With PBEsol+SOC, we obtain for PdCo₂GeSi₂ [P4/mmm] (at 3 GPa) a maximum local spin moment of 0.493 μB and a largest absolute orbital contribution to an atom's magnetic moment of 0.021 μB.
With LDA, we obtain for TiZnBr₆ [R3̄] a computed electronic band gap of 1.03 eV.
Calculations on BaAgPO4 [I-4] with PBEsol yield an average volume per atom of 18.5 Å3/atom.
With revTPSS, we obtain for Ga₂Sc₃N₅ [I4̄m2] (on the lattice of In3Ga2N5) a computed minimum vertical band gap of 2.041 eV.
Calculations on VNbN₂ [P6̄m2] with PET-OMat-S (machine-learned potential) yield an average volume per atom of 9.9 Å3/atom.
Calculations on Al₂CaAs₂ [R3̄m] with PET-OMAD-S (machine-learned potential) yield a formation enthalpy of -0.66 eV per atom.
Calculations on Co₅Y₂P₂ [P4/mmm] with r2SCAN+rVV10 yield a formation enthalpy of -0.49 eV per atom.
With r²SCAN, we obtain for SnGeSe₂ [R3̄m] a crystallographic density Dx of 5.888 g cm⁻³, an avg. NN distance rNN of 2.893 angstrom, a lattice parameter a of 4.107 angstrom, a unit cell dimension c of 40.46 angstrom and a mean Se-site bond distance (CN = 6) of 2.911 angstrom.